ZrMn3In6 in Pm by DFT-r2SCAN -> mean Mn–neighbor distance (12 nearest neighbors) 3.056 Å, mean Zr–neighbor distance (12 nearest neighbors) 3.119 Å
Mn7FePd6Ni2 in C2 by DFT-PBEsol (remark: not the ground state) -> mean Mn–neighbor distance (12 nearest neighbors) 2.696 Å, mean Fe–neighbor distance (12 nearest neighbors) 2.685 Å
FeMn4CoPt4 in Amm2 by DFT-PBEsol -> mean Mn–neighbor distance (12 nearest neighbors) 2.672 Å
MnFeB8 in P2/m by DFT-r2SCAN -> mean Mn–neighbor distance (12 nearest neighbors) 2.144 Å, mean Fe–neighbor distance (12 nearest neighbors) 2.135 Å